{"formula": "BiSc2O2", "sg": "I4/mmm", "xc": "r2SCAN, for the best-conducting or the mean polarisation", "lowest plasmon energy for the most conductive or the average polarisation [eV]": 1.87}
{"formula": "Tc2Fe3Si", "sg": "I41/amd", "xc": "r2SCAN, for the best-conducting or the mean polarisation", "remark": "above a zero of ε1 at 0.38 eV that is too damped to count", "lowest plasmon energy for the most conductive or the average polarisation [eV]": 19.74}